Simulation summary

1. Sc2CoNiGa10 (P4/mmm): HSE06 density of electronic states g(E) within roughly 0.4 eV on either side of the Fermi level 0.261 states/eV per atom
2. La4Pt3Cu (Pmm2): r2SCAN+SOC density of electronic states g(E) within roughly 0.4 eV on either side of the Fermi level 0.755 states/eV per atom
3. NiAl6 (R-3): LDA density of electronic states g(E) within roughly 0.4 eV on either side of the Fermi level 0.367 states/eV per atom
4. Pd7Sn8 (P2/m): LDA density of electronic states g(E) within roughly 0.4 eV on either side of the Fermi level 0.390 states/eV per atom
5. Y8AuGe5 (I-4): HISS density of electronic states g(E) within roughly 0.4 eV on either side of the Fermi level 0.374 states/eV per atom
6. Zr6Co3RuSn6 (P-6): r2SCAN density of electronic states g(E) within roughly 0.4 eV on either side of the Fermi level 0.588 states/eV per atom, mixing energy relative to Zr3Co2Sn3 and Zr3Ru2Sn3 in the P-62m structure 3.863 meV per atom
7. Ti12AgZn3 (P4/mmm), Li-for-Zn substitution (LiZn) (site 1 of 2), 1/6 substitution: HSE06 density of electronic states g(E) within roughly 0.4 eV on either side of the Fermi level 0.906 states/eV per atom
8. Ni8CuSn2Sb (Cm), neutral Sb antisite on the Cu site (SbCu), 48 atoms per supercell: HISS density of electronic states g(E) within roughly 0.4 eV on either side of the Fermi level 0.352 states/eV per atom
9. CaCuBi (P4/nmm): HSEsol density of electronic states g(E) within roughly 0.4 eV on either side of the Fermi level 0.076 states/eV per atom
10. V7Pt (I4/mmm), W-for-vanadium substitution (W_V) (next to 4 Pt and 10 V), 1/28 substitution: PBEsol density of electronic states g(E) within roughly 0.4 eV on either side of the Fermi level 0.865 states/eV per atom
11. SrPt2As2 (P21/c): r2SCAN density of electronic states g(E) within roughly 0.4 eV on either side of the Fermi level 0.443 states/eV per atom
12. CuAl3 (P-3m1), In-for-Al substitution (InAl) (site 5 of 7), 2.08% In doping: r2SCAN+SOC density of electronic states g(E) within roughly 0.4 eV on either side of the Fermi level 0.341 states/eV per atom
13. HfZn3Ga3 (R-3m), Ni-for-Zn substitution (NiZn), 8.33% Ni doping: r2SCAN+SOC density of electronic states g(E) within roughly 0.4 eV on either side of the Fermi level 0.356 states/eV per atom
14. Ni2CuSb (Fm-3m), neutral Cu-on-Ni antisite, 32-atom cell: PBEsol density of electronic states g(E) within roughly 0.4 eV on either side of the Fermi level 0.493 states/eV per atom
15. Ti4O (Pmmm), neutral Ti vacancy (site 2 of 6), 30-atom cell: HSEsol (remark: doubtful: the average over energy may be far from the value at the Fermi level itself, and can even change the other way) density of electronic states g(E) within roughly 0.4 eV on either side of the Fermi level 0.504 states/eV per atom
16. La4SnAsS2 (P2/m), Pb-for-As substitution (PbAs), 1/4 substitution: HISS density of electronic states g(E) within roughly 0.4 eV on either side of the Fermi level 0.233 states/eV per atom
17. LiMn3S4F2 (P-3m1): rVV10 density of electronic states g(E) within roughly 0.4 eV on either side of the Fermi level 0.356 states/eV per atom, spin polarization near the Fermi level 53.10 %, highest spin moment of any atom 4.011 Bohr magnetons
18. Sc9ZrIn2 (P4/mmm): PBEsol+SOC density of electronic states g(E) within roughly 0.4 eV on either side of the Fermi level 1.347 states/eV per atom
19. Ca3Pd2As4 (C2/m), neutral Ca antisite on the Pd site (CaPd), 36 atoms per supercell: r2SCAN density of electronic states g(E) within roughly 0.4 eV on either side of the Fermi level 0.256 states/eV per atom
20. Ba2Ir3O8 (C2/m), Cl-for-O substitution (ClO) (site 2 of 3), 1/16 substitution: OFR2 (remark: doubtful: the average over energy may be far from the value at the Fermi level itself, and can even change the other way) density of electronic states g(E) within roughly 0.4 eV on either side of the Fermi level 0.418 states/eV per atom
21. La2CuZn4Ga3 (P-4m2), neutral H interstitial, 30-atom cell: HSE06 density of electronic states g(E) within roughly 0.4 eV on either side of the Fermi level 0.317 states/eV per atom
22. Ti6RuCu5 (Cm): PBEsol density of electronic states g(E) within roughly 0.4 eV on either side of the Fermi level 0.783 states/eV per atom
23. face-centered cubic rhodium metal, substitutional Co (CoRh), 1/27 substitution: HISS density of electronic states g(E) within roughly 0.4 eV on either side of the Fermi level 0.527 states/eV per atom, spin polarization near the Fermi level 16.26 %, total magnetization of the cell 6.371 Bohr magnetons, highest spin moment of any atom 2.471 Bohr magnetons
24. InGa4P2Sb3 (Cm): PBEsol density of electronic states g(E) within roughly 0.4 eV on either side of the Fermi level 0.068 states/eV per atom